{"compound": "AlBN₂", "space_group": "P6̄m2", "method": "PBE+rVV10L", "volume [Å³/atom]": 12.8}
{"compound": "BaAl₂SnO₆", "space_group": "I4̄2m", "method": "rigid-ion Morse (force field)", "volume [Å³/atom]": 10.9}